Calculated properties

r²SCAN+rVV10 predicts that a ScB2(10-11) [P6/mmm]/Sr2B2O5(001) [P2_1/c] junction (remark: this method failed a lab check: work of separation) has a work of separation of 0.942 J/m². r²SCAN+rVV10 predicts that a Ta2C(01-11) [P-3m1]/TiAlN2(110) [P4/mmm] [rock salt (100)] junction has a work of separation of 2.65 J/m², a shortest distance across of 2.18 Å and a contact potential of 2.02 eV. r²SCAN+rVV10 gives a LaSF(001) [P4/nmm]/BaSnO3(100) [Pm-3m] junction a work of separation of 1.30 J/m², a shortest distance across of 2.46 Å and an interface dipole of 0.812 eV. r²SCAN+rVV10 predicts that a BaZnF4(010) [Cmc2_1]/WSe2(0001) [P6_3/mmc] junction has a work of separation of 0.292 J/m², a shortest distance across of 2.98 Å and an interface dipole of -0.239 eV. r²SCAN+rVV10 gives a GeSb2Te4(0001) [R-3m]/Y3TaO7(110) [C222_1] junction a work of separation of 0.397 J/m², a shortest distance across of 2.79 Å and an interface dipole of -0.244 eV. r²SCAN+rVV10 predicts that a RuSb2(010) [Pnnm]/Bi2O2Se(103) [I4/mmm] junction, lattice match 3 has a work of separation of 0.726 J/m², a shortest distance across of 1.98 Å and an interface dipole of 0.261 eV. r²SCAN+rVV10 gives a RhF3(01-12) [R-3c]/Nb2O5(100) [C2/c] junction a work of separation of 1.36 J/m², a shortest distance across of 2.00 Å and an interface dipole of 1.44 eV. r²SCAN+rVV10 predicts that a ZrSi2(021) [Cmcm]/Y2SiO5(11-1) [C2/c] junction (remark: this method failed a lab check: work of separation) has a work of separation of 0.988 J/m². r²SCAN+rVV10 gives P63mc ZnS(10-10) [4H polytype] on Pmn21 Cu2ZnSiS4(010) a work of separation of 0.591 J/m², a shortest distance across of 2.27 Å and an interface dipole of 0.358 eV. r²SCAN+rVV10 predicts that an Ar(100) [Fm-3m]/InPO4(011) [Cmcm] junction has a work of separation of 0.173 J/m², a shortest distance across of 3.05 Å and an interface dipole of -0.620 eV. r²SCAN+rVV10 gives R-3m KLaS2(10-14) on Fm-3m SrS(100) a work of separation of 1.03 J/m², a shortest distance across of 2.95 Å and an interface dipole of 0.0891 eV. r²SCAN+rVV10 predicts that an AuZn(110) [Pm-3m]/ZnSe2(110) [Pa-3] junction, lattice match 2 (remark: this method failed a lab check: work of separation) has a work of separation of 1.15 J/m². r²SCAN+rVV10 gives a ScAl3(100) [Pm-3m]/NiS(11-20) [R3m] junction a work of separation of 2.78 J/m², a shortest distance across of 2.32 Å and a contact potential of -1.83 eV. r²SCAN+rVV10 gives a Ca2Nb2O7(110) [Fd-3m]/Si(110) [Fd-3m] junction a work of separation of 1.07 J/m² and a shortest distance across of 1.73 Å. r²SCAN+rVV10 predicts that a Bi2O3(010) [P2_1/c]/WSe2(0001) [P6_3/mmc] junction has a work of separation of 0.277 J/m², a shortest distance across of 3.21 Å and an interface dipole of -0.146 eV. r²SCAN+rVV10 predicts that a SrPd2(111) [Fd-3m]/WSe2(0001) [P6_3/mmc] junction (remark: this method failed a lab check: work of separation) has a work of separation of 0.978 J/m².